First-principles data

crystal & space group & method & absorption cross section per particle volume (C_abs/V) for a small sphere immersed in water, 400 to 700 nm [μm²/μm³] & absorption cross section per particle volume (C_abs/V) for a small sphere immersed in water, 700 to 1350 nm [μm²/μm³] \\
\hline
YHfIn6 & P4/mmm, #123 & DFT-r2SCAN & 13 & 4.3 \\
Sc3AlN2 & P6_3/mmc, #194 & DFT-r2SCAN & 23 & 8.6 \\
Ru2Zn6Ge & C2/m, #12 & DFT-r2SCAN & 13 & 5.6 \\
ScAl2Sn & I4/mmm, #139 & DFT-r2SCAN & 8.7 & 3.5 \\
LaPtAu4 & R3m, #160 & DFT-r2SCAN & 16 & 4.2 \\
SrAu12Al6 & R-3m, #166 & DFT-r2SCAN & 17 & 2.2 \\
ScZr2Zn5 & I4/mmm & DFT-r2SCAN & 12 & 5.6 \\
VW2Mo3 & Cmmm, #65 & DFT-r2SCAN & 9.9 & 4.0 \\
Y3Rh9B2As & P-3m1, #164 & DFT-r2SCAN & 14 & 2.7 \\
Pt12ZnGa3 & P4/mmm, #123 & DFT-r2SCAN & 9.8 & 4.2 \\
La6Ni4RuAl3Sn & P-6m2, #187 & DFT-r2SCAN & 15 & 5.5 \\
Li2Mg3Ir2Al & P-4m2 & DFT-r2SCAN & 21 & 4.5 \\
Hf2NbTe & P4/mmm & DFT-r2SCAN & 14 & 4.1 \\
titanium tritelluride & P2_1/m, #11 & r2SCAN+rVV10 & 10 & 4.9 \\
V2RhC & R3m, #160 & DFT-r2SCAN & 11 & 3.0 \\
Ba4Ag2O & I4/mmm, #139 & DFT-r2SCAN & 33 & 14 \\
HfZr3Si4 & Pm & DFT-r2SCAN & 14 & 4.9 \\
Ag5BS4 & Pmmn & DFT-r2SCAN & 7.8 & 1.9 \\
Ca2PtGe & P2_1/m, #11 & DFT-r2SCAN & 23 & 5.6 \\
LaMg3In4 & P4/mmm, #123 & DFT-r2SCAN & 12 & 2.4 \\
Y2Cu3AuAl4 & P-4m2, #115 & DFT-r2SCAN & 25 & 4.7 \\
V5As & Cmmm, #65 & DFT-r2SCAN & 9.7 & 3.6 \\
YPd2Sn & P6_3/mmc, #194 & DFT-r2SCAN & 24 & 6.0 \\
Ba3Cu4Ga2 & C2/m, #12 & DFT-r2SCAN & 29 & 5.6 \\
La4RuCu3 & P4/mmm & DFT-r2SCAN & 17 & 7.2 \\
Hf2NbIr & P4/mmm, #123 & DFT-r2SCAN & 17 & 3.8 \\
Ca2Ni5Si4 & Fmmm & DFT-r2SCAN & 21 & 7.2 \\
NaNi(CO3)2 & R-3 & r2SCAN+U & 7.2 & 10 \\
YNi4Zn & F-43m, #216 & DFT-r2SCAN & 21 & 3.9 \\
Co2GaGe & P4/mmm, #123 & DFT-r2SCAN & 17 & 9.2 \\
ScHf7 & Immm & DFT-r2SCAN & 14 & 3.8 \\
Ca3Zn2Ga3 & Cmcm, #63 & DFT-r2SCAN & 20 & 5.9 \\